Simulation summary

Q: What does DFT-LDA give for perovskite SrZrO₃ with 1 In_Zr and 1 Ta_Zr substitutions in 8 formula units (lowest-energy arrangement found, stress-free relaxation, SG P-1, pseudocubic axes chosen so a ≤ b ≤ c, single domain at 0 K with strain fixed) (remark: the same calculation in r2SCAN+rVV10 missed its lab check)?
A: The mean static permittivity is 32.6, the static permittivity along a is 35.4, the static permittivity along b is 32.7 and the static permittivity along c is 29.5.

Q: What does DFT (r2SCAN) give for monoclinic (P21/c) Hf0.5Zr0.5O2 with Sr on 3.12% of the cation sites, compensating vacancies on 1.56% of the O sites and uncompensated vacancies on 3.12% of the O sites (stress-free, one quasi-random Zr16Hf15SrO61 cell) (remark: not checked against measurements)?
A: The mean static permittivity (at fixed strain) is 19.3, the mean optical permittivity is 5.17, the lowest principal static permittivity (at fixed strain) is 16.0, the middle principal static permittivity (at fixed strain) is 20.2 and the highest principal static permittivity (at fixed strain) is 21.8.

Task: estimate the DFT-LDA result for polar orthorhombic (Pca21) Hf0.75Zr0.25O2 with Ti on 3.12% of the cation sites (stress-free, one quasi-random Hf23Zr8TiO64 cell).
Answer: mean static permittivity (at fixed strain) 22.8, static permittivity along the long axis a (at fixed strain) 20.4, static permittivity along b (at fixed strain) 25.4 and static permittivity along the polar axis c (at fixed strain) 22.7

Q: What does DFT-LDA give for perovskite-phase CaTiO₃ with La occupying 1 of the Ca sites and Sc occupying 1 of the Ti sites in 8 formula units (one quasi-random atomic arrangement, lattice vectors frozen at their stress-free values, symmetry P1, pseudo-cubic axes a, b, c from shortest to longest, one domain at 0 K) (remark: the same calculation in r2SCAN+rVV10 missed its lab check; the perovskite cell's tilts and polarity may come from its cation order; functionals disagree on how polar it is; the cell is polar, so this may be a frozen ferroelectric's response; r2SCAN+rVV10 overestimates undoped CaTiO3's permittivity)?
A: The mean static permittivity is 240, the static permittivity along a is 202, the static permittivity along b is 341 and the static permittivity along c is 178.

Task: estimate the r2SCAN+rVV10 with PBEsol's Born charges and ε∞ result for an anatase cell of 16 TiO₂ units in which antimony replaces 1 of the titanium atoms and nitrogen replaces 1 of the oxygen atoms (lowest-energy arrangement found, stress-free, space group Pm, axes of the ideal anatase cell with a ≤ b, single domain at 0 K, clamped strain) (remark: this method missed its lab check).
Answer: mean static permittivity 43.6, static permittivity along a 51.4, static permittivity along b 53.1 and static permittivity along c 26.2

Q: What does DFT-LDA give for tetragonal (P42/nmc) Hf₀.₅Zr₀.₅O₂ co-doped with Al on 3.12% and Gd on 3.12% of the cation sites, with compensating vacancies on 1.56% of the O sites (fully relaxed, single Hf₁₅Zr₁₅AlGdO₆₃ SQS) (remark: the same calculation in r2SCAN+rVV10 missed its lab check; functionals disagree widely)?
A: The mean static permittivity (at fixed strain) is 41.5, the lowest principal static permittivity (at fixed strain) is 20.8, the middle principal static permittivity (at fixed strain) is 49.3 and the highest principal static permittivity (at fixed strain) is 54.5.

Q: What does DFT (PBEsol) give for monoclinic P21/c Hf₀.₅Zr₀.₅O₂ co-doped with La (9.38%) and P (9.38%) on the cation sublattice (fully relaxed, single Hf₁₃Zr₁₃La₃P₃O₆₄ SQS)?
A: The mean static permittivity (at fixed strain) is 22.7, the lowest principal static permittivity (at fixed strain) is 19.2, the middle principal static permittivity (at fixed strain) is 21.2 and the highest principal static permittivity (at fixed strain) is 27.7.